r2SCAN ΔSCF on r2SCAN+rVV10 geometries predicts that a Cl atom (bonded to Ga of the surface) of the adsorbed product of the step TiCl4 → TiCl3* + Cl* on clean GaAs(110) surface (surface coverage 0.74 nm⁻²) (remark: not checked against measurements; the product may have lower forms) has a Cl 2p3/2 core-electron binding energy shift (ΔCEBE) relative to Cl bound to Ti in an isolated TiCl4 molecule of -3.17 eV, a Cl 2p3/2 CLS in the initial-state approximation, relative to Cl bonded to Ti in isolated TiCl4 molecules of -1.54 eV and a screening contribution to the Cl 2p3/2 binding energy shift with respect to Cl bound to Ti in gaseous TiCl4 of -1.63 eV. r2SCAN+rVV10 predicts that (1-102)-oriented α-phase Al2O3 (initially adsorbate-free) with 2 Br substituted per O removed, at 1.6 O removed per nm² (surface area of 1.22 nm² per cell) (remark: a rebuilt layer, which a real surface needn't reach) has a back bonds broken per computational cell of 3. transition-state theory on PBEsol predicts that a single Zr adatom at a square-microfacet (A-type) step on the Pt(111) surface (remark: the same calculation in r2SCAN+rVV10 missed its lab check on barriers; the adatom is metastable, as it's lower once it enters or rearranges the surface; only a scale, as the barrier is under 3 kT) has a Γ_hop per path on the terrace at 400 °C of 1.6e+11 s⁻¹. r2SCAN+rVV10 predicts that the reaction SbCl3(g) → SbCl2* + Cl* (dissociative adsorption) at two bonded surface atoms (bare Ge and bare Ge) on otherwise H-terminated Ge(110) (A = 1.36 nm² per surface cell) has a formed Sb-Ge bond length in the final state (FS) of 2.72 Å and a formed Cl-Ge bond length in the final state (FS) of 2.23 Å. DFT (r2SCAN) gives ZrN (space group Fm-3m, no. 225) (biaxial tension, ε_xx = ε_yy, σ_zz = 0, z ⊥ (111)) (remark: past the first instability in r2SCAN) a strain energy at 12% biaxial strain of 422.7 meV atom⁻¹, a strain energy at 14% biaxial strain of 553.9 meV atom⁻¹, a strain energy at 16% biaxial strain of 693.9 meV atom⁻¹, a strain energy at 17.2% biaxial strain of 782.2 meV atom⁻¹, a strain energy at 18% biaxial strain of 837.3 meV atom⁻¹ and a strain energy at 19% biaxial strain of 906.8 meV atom⁻¹. hybrid DFT (HSE06) gives a substitutional niobium dopant in cubic diamond (C) (charge -1, spin 1, about Td symmetry, nucleus: Nb with 12 C at 1.90 to 2.59 Å, part of the defect and with the most spin) (remark: transition-metal guests' couplings missed their lab check; the orbital term is left out, and may be large) an anisotropic hyperfine constant b of ⁹³Nb (A∥ = a + 2b) of 0.00 MHz. DFT (r2SCAN) gives an In atom (bonded to 5 O at 2.04 to 2.29 Å) in non-crystalline In–Ga–Zn oxide with [In]:[Ga]:[Zn] = 3:1:1 (pristine structure from quench run 8) (remark: such values missed their lab check, which had only other elements; a learned potential made the glass) a C_Q(¹¹⁵In) of -195 MHz and an electric-field-gradient (EFG) asymmetry η of 0.77. DFT (LDA) predicts that Zn-doped polar orthorhombic ZrO2 (Pca2₁) with Zn on 3.12% of cation sites and charge-compensating vacancies on 1.56% of O sites ((001) film, -2% biaxial strain, Zr31ZnO63 SQS cell, homogeneous polarization switching with polar and spacer layers interchanged) (remark: the same calculation in r2SCAN+rVV10 missed its lab check; real films switch at far lower fields) has an intrinsic switching field from the maximum slope of the energy path, forward of 10.9 MV/cm and an ideal coercive field from the steepest point of the switching energy profile, backward of 8.6 MV/cm. TASK on r2SCAN geometries gives Mg-substituted InAlP2 (P-4m2, 12.5% of the In sublattice, dopant concentration 1.4×10²¹ cm⁻³) (neutral dopants arranged periodically in an ordered alloy, fixed undoped r2SCAN cell, without spin-orbit interaction) (remark: the same calculation in HSE06 missed its lab check) a Drude optical mass parallel to c for the rigid valence bands of the undoped host with the same number of holes of 0.706 m₀ and a m_opt,⊥c of the pristine host under rigid-band hole doping to the same carrier concentration of 0.662 m₀. harmonic transition-state theory on RPBE//rev-vdW-DF2 predicts that Al(CH3CH(CH2)CH3)Cp* → Al(CH3CH(CH2)CH3)* + Cp* on Al/Ir-terminated IrAl(110) (* = adsorbed) (remark: an adsorbate's ring lies on the surface, and has nearly left its metal; the saddle is mainly another motion than the bond's breaking) has a 200 °C forward rate constant, log10(k/s⁻¹) of 5.7, a 300 °C forward rate constant, log10(k/s⁻¹) of 7.1 and a 400 °C forward rate constant, log10(k/s⁻¹) of 8.1. HISS predicts that the hydrogen interstitial (H_i) in the vicinity of the Si(001)–SiO2 interface (structural model 2) (d = 7.0 Å into Si from interface 2, 2-fold Si coordination for q = +1, 1-fold for q = -1) (remark: one site in one model; its depth differs with its charge; the same calculation in HSE06 missed its lab check) has a +1/-1 trap level above the silicon valence band edge of 1.04 eV. r2SCAN+rVV10 predicts that a capacitor at V = 0 (film: wurtzite Al0.67Sc0.33N (0001), both electrodes: TiN (111) with Ti termination) (8 cation planes thick, ordered alloy with zigzag chains of the rarer cation, rock-salt TiN strained to fit the film, abrupt single-domain model, with Pt in place of the metal of the electrode's first plane at its top interface, polarized toward the top interface, planes counted from the interface that the polarization points away from) (remark: not checked against measurements; the electrode is strained by up to 5.6%; an electrode reconstructed) has a mean Bader charge per cation in cation plane 7 of 2.23 e and a mean Bader charge per cation in cation plane 8 of 2.17 e.